O5 Pb2 U1 (Pbca) | HSE06+D3 | calculated min. direct gap 3.14 eV | calculated density 9.17 g/cm^3
Ce1 Hf6 N9(0001) surface (R$\bar{3}$) | DFT-PBEsol | work function Φ 1.87 eV
Be12 Mo1(111) surface (I4/mmm) | DFT-r2SCAN | γ$_{surf}$ 2.52 J/m²
Na1 O24 Tc1 Y11 Zr3 (P1) | DFT-r2SCAN | formation energy from the elements -3.55 eV/atom